According to transition-state theory on r2SCAN+rVV10 (no better than guessing on published processes), the initial uptake of RuO4 after the inhibitor butanoic acid (100 Pa; a full layer wherever it stays) on bare Cu(111) versus methylated amorphous SiO2 (a model of SiOCH), with 2.8 Si-CH3 and 1.4 OH per nm² (precursor at 10 Pa) (remark: this method missed its lab check on sticking probabilities; first steps on ideal surfaces, not a film's selectivity; one patch of a glass that a learned potential made; the limits are for a further step that takes 1 s or no time; the slab may have a lower form; this approach missed its lab check on selectivity; uptake on Cu(111) is rough; uptake on SiOCH may be too low) has a lower limit of log10 of the uptake-rate ratio Cu(111)/SiOCH at 350 °C of -1.1 and an orders of magnitude by which uptake on Cu(111) is faster than on SiOCH at 350 °C, upper limit of 0.9.